Calculated properties

According to r²SCAN+rVV10, copper-site palladium (Pd_{Cu}) in Sc₄Rh₂AuCu in #166 (sublattice concentration 1/4) has a density of electronic states g(E) within roughly 0.4 eV on either side of the Fermi level of 0.566 states/eV per atom. At the GGA-PBEsol level, a (110)-oriented surface of Ti₂InGa in #123 (6.1 Å thick layer) shows a density of electronic states g(E) within roughly 0.2 eV on either side of the Fermi level of 1.305 states/eV per atom.